Simulation summary

Y3FeIn5 (space group P-62m)
functional: DFT-HSE06
remark: not the ground state; doubtful
cell volume per atom: 24 Å3/atom

WCo3Si4 (space group R3)
functional: GFN1-xTB (tight binding)
cell volume per atom: 13 Å3/atom

TiRh (space group P4/mmm)
functional: DFT-r2SCAN
single-crystal elastic constant C13: 172.7 GPa
single-crystal elastic constant C33: 276.8 GPa
single-crystal elastic constant C44: 48.85 GPa
ν (Hill average): 0.381
isotropic aggregate VP: 5.704 km/s
speed of sound (shear waves, polycrystal): 2.503 km/s

MoCu5 (space group P-62m)
functional: DFT-PBEsol
E_form: 0.2 eV atom⁻¹

Ge3C2 (space group I-4m2), at 6 GPa
functional: r2SCAN+rVV10
calculated band gap Eg: 0.0 eV

CuInGaTe4 (space group P222)
functional: SevenNet-0 (machine-learned potential)
remark: doubtful: it relaxed to a cell whose proportions differ from the given one's by over 8%; without LO-TO splitting
highest-frequency Γ mode without LO–TO splitting: 185 cm⁻¹

TiAg2Al (space group Fm-3m)
functional: RPA@PBEsol
remark: doubtful: it includes the strain energy of another functional's geometry
E_form: -0.1 eV atom⁻¹

A-La2O3
functional: DFT-HSE06
calculated smallest direct gap: 5.433 eV
observed: La2O3 (C-form, Ia-3): optical gap = 5.6 eV (film, onset of strong absorption, UV absorption edge)

C2H6IN (space group Pbca)
functional: optB88-vdW
electron effective mass m*: 2.42 m_0

Sc4C3 (space group I-43d), +1.5% equibiaxial strain in (001)
functional: DFT-HSE06
volumetric mass density: 3.755 g/cm3
mean distance to the closest neighbouring atom: 2.244 Å
shortest Sc–neighbor distance in the first coordination shell: 2.241 Å
largest Sc–ligand distance in the first coordination shell: 2.265 Å
out-of-plane strain normal to (001): -0.915 %

In4AlAs5 (space group Cm)
functional: DFT-HSE06
shortest In–neighbor distance in the first coordination shell: 2.627 Å
largest In–ligand distance in the first coordination shell: 2.651 Å

NiAg3 (space group P63/mmc)
functional: EAM (force field)
remark: without LO-TO splitting
highest-frequency Γ mode without LO–TO splitting: 196 cm⁻¹